Computed values

* amorphous InGaZnO4 of low density (5.53 g/cm³), Ga atom (neighbours O at 1.80, 1.82 and 1.95 Å; H at 1.59 Å; nearest metal Zn at 3.00 Å; 1.59 Å from the defect) at an O vacancy holding one H (charge -1; as H on metal; the missing O was bonded to 1 Ga and 2 Zn; nearest metals Ga at 1.8 Å, Zn at 2.1 Å, Zn at 2.6 Å, In at 2.9 Å and Ga at 3.1 Å): HSE06 on r2SCAN geometries (remark: such values missed their lab check; a learned potential made the glass; the structure isn't a minimum in HSE06; it may ionize in a larger cell; metals trap two of the electrons, and in HSE06 such forms are almost never as stable as charge +1; includes a lasting rearrangement of the glass) nuclear quadrupole coupling constant C_Q of ⁷¹Ga 18.0 MHz, η (EFG) 0.26
* Ga2O3 in the amorphous phase, Ga atom (bonded to 5 O; 3.72 Å from the defect) at interstitial H (charge -1; as H on metal; nearest metals Ga at 1.6 Å, Ga at 2.1 Å, Ga at 2.8 Å, Ga at 2.8 Å and Ga at 3.5 Å): HSE06 on r2SCAN geometries (remark: such values missed their lab check; a learned potential made the glass; usually not the lowest form at this charge) nuclear quadrupole coupling constant C_Q of ⁷¹Ga -8.8 MHz
* amorphous multicomponent oxide with In, Ga and Zn cations in a mole ratio of 1:3:2, Ga atom (bonded to 5 O; 3.84 Å from the defect) at an O vacancy holding one H (charge +1; as H on metal; the missing O was bonded to 2 In, 1 Ga and 1 Zn; nearest metals In at 2.1 Å, In at 2.2 Å, Ga at 2.2 Å, Zn at 2.6 Å and Zn at 3.6 Å): DFT (r2SCAN) (remark: such values missed their lab check; a learned potential made the glass) nuclear quadrupole coupling constant C_Q of ⁷¹Ga -11.8 MHz, η (EFG) 0.40